Simulation summary

compound, space group, case, theory, calculated smallest direct gap [eV], experiment
Pb1 S2 Zn1, R3m, -, HSE06@PBE, 2.389, -
cinnabar-type CdTe, P3121, -, B3LYP, 1.036, "CdTe (β, F-43m): band gap 1.44 eV (300 K)"
Cd2 Hg1 Mg1 Se4, Pmm2, -1.5% axial strain in the [010] direction, GGA-PBEsol, 0.401, -
As1 In6 P5, Cm, -1% axial strain in the [001] direction, GGA-PBEsol, 0.400, -
GaP (gallium phosphide), R3̄m, -, HSE06@PBE, 1.863, "GaP (zincblende, F-43m): smallest direct gap 2.78 eV (300 K)"
Y2ScAlO6, P-6m2, +1% biaxial strain in the (0001) plane, GGA-PBEsol, 3.162, -
Cs1 H2 O4 Sb1, P2₁, -, GGA-PBE, 2.838, -
ordered W₀.₇₅Mo₀.₂₅O₃, P4, biaxially strained by -2% in the (001) plane, GGA-PBE, 0.968, -